Simulation summary

| Crystal | Symmetry | Method | Result |
|---|---|---|---|
| (C4N2Cl4)(Cl2) | P2/m | r2SCAN+D4 | theoretical density 1.53 g/cc |
| TaIr3B | Pm-3m | r²SCAN | theoretical density 18.41 g/cc; E_coh per atom 7.22 eV/atom; DOS at the Fermi level 0.84 per eV per atom |
| MnTi6TeO16 | Pmmm | r2SCAN+U | theoretical density 4.69 g/cc; energy above the convex hull of competing phases 18 meV atom⁻¹ |
| AgCuF3 | C2/c | r²SCAN | theoretical density 6.13 g/cc; energy above the convex hull of competing phases -18 meV atom⁻¹; E_coh per atom 3.46 eV/atom |